Computed values

Q: What does PET-OMAD-S (machine-learned potential) give for trigonal InAl5As4P2 [P3m1]?
A: The min. optical phonon freq. at Γ (imag. as negative) is 39.00 cm⁻¹.

Task: estimate the r2SCAN meta-GGA result for orthorhombic KIn3I4 [Cmmm].
Answer: min. optical phonon freq. at Γ (imag. as negative) 15.26 cm⁻¹